| crystal | case | method | remark | result |
|---|---|---|---|---|
| interstitial-type H defect near the boundary of non-crystalline Al2O3 on non-crystalline Si3N4 | 2.3 Å into the amorphous Si3N4 from interface 2, bonded to 1 N at charge +1, bonded to 1 Al + 1 Si at charge -1 | HSE06 | one site in one model; the H stays a proton, with its electrons on the stack's own atoms; this method missed its lab check | Fermi-contact term A_iso for Si-29, atom of highest spin density, q = 0 -362.1 MHz |
| a Si vacancy near the interface of pseudomorphic Si0.5Ge0.5 on Si(001) | 7.5 Å into the Si from interface 1, at a site bonded to 4 Si | HSE06 | one site in one model; this method missed its lab check | Fermi-contact term A_iso for Si-29, atom of highest spin density, q = +1 -286.1 MHz |
| near-interfacial V_O defect with one H atom added, a-HfO2 on a-SiO2 | 5.5 Å into the amorphous SiO2 from interface 1 | HSE06 | one site in one model; the passivant doesn't stay bonded at the defect; this method missed its lab check | Fermi-contact term A_iso for Si-29, atom of highest spin density, q = +2 -1081.0 MHz |
| S on Si's site with added H near the interface of SiO2 on Si(001) (model 3) | 3.7 Å into the Si from interface 1 | HSE06 | one site in one model; this method missed its lab check | Fermi-contact term A_iso for Si-29, atom of highest spin density, q = 0 -289.0 MHz |